Simulation summary

PET-OMat-S (machine-learned potential) gives ordered AgTe0.25S1.75 (P1) an average volume per atom of 24.1 Å3/atom.
r2SCAN0 predicts that FrAu3Se2 (C2/m) has a calculated band gap E_g of 3.30 eV.
r²SCAN gives Ca6Ni3PdRh2 (Immm) an electronic density of states near the Fermi level (within about 0.4 eV) of 0.497 states/eV per atom, an ω_max(Γ) of the simulation cell of 235.9 cm^-1 and an energy of mixing ΔE_mix (reference states: Ca2NiPd and Ca2NiRh, both in space group Fm-3m) of 2.449 meV atom⁻¹.
r2SCAN+SOC predicts that Sn2Ge3C (Cm) has a calculated band gap E_g of 0.00 eV.
HSE06 predicts that Ba3In2As4 (C2/m) has a calculated band gap E_g of 0.66 eV.
PBEsol predicts that SrMgAg2Si2 (P-3m1) has a lowest optical phonon frequency at Γ (imaginary shown as negative) of 73.16 cm^-1.
BEEF-vdW predicts that Pt5Au (P4/mmm) (-2.4% biaxial strain in the (001) plane) has an average volume per atom of 16.1 Å3/atom.
PET-MAD-S 1.6 (machine-learned potential) gives GaInAsSb (P3m1) (-0.75% biaxial strain in the (11-20) plane) an average volume per atom of 28.4 Å3/atom.
AM05 predicts that Na2NiZnO4 (P2/m) (+1.2% uniaxial strain along [100]) has an electronic density of states near the Fermi level (within about 0.2 eV) of 0.387 states/eV per atom.
r²SCAN gives RbScTe2 (R-3m) (-0.5% uniaxial strain along [1-100]) a calculated minimum direct band gap of 1.625 eV.
SG4 predicts that SrThBr6 (R-3) (remark: doubtful) has a reciprocal of the direction-averaged inverse hole effective mass of 3.273 m0.
PET-OMAD-S (machine-learned potential) gives Sr2CaO3 (P-3m1) a bulk modulus B of 95 GPa.